DFT results

Q: What does HLE16 give for monoclinic K$_{4}$Ag$_{3}$AuZr$_{2}$S$_{8}$ (space group C2, no. 5) (under uniaxial strain of +1.6% in the [001] direction, other dimensions fixed)?
A: The calculated smallest direct gap is 2.777 eV.

Task: estimate the QSGW result for rhombohedral GeZrO$_{3}$ (space group R3m, no. 160) (remark: doubtful: the step to a band edge, which was taken from another method's bands, may not hold here).
Answer: calculated smallest direct gap 6.201 eV

Task: estimate the HSE06+D3(BJ) result for rhombohedral Sc$_{2}$GeAt$_{2}$ (space group R$\bar{3}$m, no. 166) (-2% isotropic strain within the (0001) plane) (remark: doubtful).
Answer: calculated smallest direct gap 1.152 eV

Task: estimate the r2SCAN result for Pb2HfSnO6 (space group P4/mmm).
Answer: calculated smallest direct gap 3.010 eV

Q: What does HSE06@PBE give for β-quartz-type AlPO$_{4}$ (-1% isotropic strain within the (0001) plane)?
A: The calculated smallest direct gap is 7.489 eV.

Task: estimate the HSE06 result for rhombohedral Al$_{2}$B$_{3}$P$_{4}$As (space group R3m, no. 160).
Answer: calculated smallest direct gap 2.252 eV

Q: What does r2SCAN give for triclinic HgZn$_{2}$Cd$_{2}$STe$_{4}$ (space group P1, no. 1)?
A: The calculated smallest direct gap is 0.907 eV.

Task: estimate the GW (G₀W₀@PBE) result for rhombohedral GaP (space group R$\bar{3}$m, no. 166).
Answer: calculated smallest direct gap 1.868 eV
Experiment gives GaP (F-43m) a smallest direct gap of 2.78 eV (298 K, at zone centre).